First-principles data

r²SCAN+rVV10 run on orthorhombic AuLa2Se [Cmcm] finished: mean Bader basin volume (La) = 23.6 Å³, mean Bader basin volume (Au) = 32.3 Å³, mean Bader basin volume (Se) = 32.5 Å³
r²SCAN run on orthorhombic Pt4Y11Zn9 [Cmmm] finished: mean Bader basin volume (Y) = 16.6 Å³, mean Bader basin volume (Pt) = 28.4 Å³, mean Bader basin volume (Zn) = 25.7 Å³
r²SCAN+rVV10 run on monoclinic C10H22Cl4N2Pt [P2_1/c] finished: mean Bader basin volume (N) = 10.4 Å³, mean Bader basin volume (H) = 5.5 Å³, mean Bader basin volume (Pt) = 21.2 Å³, mean Bader basin volume (C) = 7.7 Å³, mean Bader basin volume (Cl) = 30.1 Å³
r²SCAN run on cubic F6IrNaTl2 [Fm-3m] finished: mean Bader basin volume (Na) = 7.5 Å³, mean Bader basin volume (Tl) = 26.5 Å³, mean Bader basin volume (Ir) = 13.3 Å³, mean Bader basin volume (F) = 13.5 Å³
r²SCAN+U+rVV10 run on monoclinic Br12Cu5Rh [C2/m] finished: mean Bader basin volume (Cu) = 12.2 Å³, mean Bader basin volume (Rh) = 14.4 Å³, mean Bader basin volume (Br) = 30.3 Å³
r²SCAN run on orthorhombic As5Ca3Ni6 [Pmmn] finished: mean Bader basin volume (Ca) = 12.8 Å³, mean Bader basin volume (Ni) = 13.7 Å³, mean Bader basin volume (As) = 21.2 Å³
r²SCAN run on monoclinic Ca3IrSr [C2/m] finished: mean Bader basin volume (Sr) = 28.7 Å³, mean Bader basin volume (Ca) = 28.0 Å³, mean Bader basin volume (Ir) = 62.5 Å³
r²SCAN+rVV10 run on triclinic C16H16N2O10Zn [P1] finished: mean Bader basin volume (N) = 10.6 Å³, mean Bader basin volume (H) = 4.4 Å³, mean Bader basin volume (Zn) = 10.8 Å³, mean Bader basin volume (C) = 8.4 Å³, mean Bader basin volume (O) = 17.1 Å³
r²SCAN+rVV10 run on monoclinic C28H22CuF12N8OP2 [C2] finished: mean Bader basin volume (F) = 14.3 Å³
r²SCAN+U run on monoclinic BaF7Fe2 [P2_1/c] finished: mean Bader basin volume (Ba) = 23.5 Å³, mean Bader basin volume (Fe) = 8.4 Å³, mean Bader basin volume (F) = 13.7 Å³
r²SCAN+rVV10 run on monoclinic Ba6Br3IPt2 [C2/m] finished: mean Bader basin volume (Ba) = 30.6 Å³, mean Bader basin volume (Pt) = 43.5 Å³, mean Bader basin volume (I) = 48.6 Å³, mean Bader basin volume (Br) = 42.8 Å³
r²SCAN run on orthorhombic MgMn2Sc6 [Immm] finished: mean Bader basin volume (Sc) = 17.5 Å³, mean Bader basin volume (Mg) = 28.9 Å³, mean Bader basin volume (Mn) = 33.8 Å³
r²SCAN run on orthorhombic HfNiPd [Amm2] finished: mean Bader basin volume (Hf) = 13.0 Å³, mean Bader basin volume (Ni) = 14.6 Å³, mean Bader basin volume (Pd) = 18.5 Å³
r²SCAN+rVV10 run on hexagonal AuPoRb3 [P6_3/m] finished: mean Bader basin volume (Rb) = 33.7 Å³, mean Bader basin volume (Au) = 41.3 Å³, mean Bader basin volume (Po) = 73.0 Å³
r²SCAN run on BaPdSn4 [Cmcm] finished: mean Bader basin volume (Ba) = 26.8 Å³, mean Bader basin volume (Pd) = 21.9 Å³, mean Bader basin volume (Sn) = 28.1 Å³
r²SCAN run on rhombohedral AcAl3B4O12 [R32] finished: mean Bader basin volume (Al) = 3.3 Å³, mean Bader basin volume (Ac) = 19.1 Å³, mean Bader basin volume (B) = 1.4 Å³, mean Bader basin volume (O) = 13.0 Å³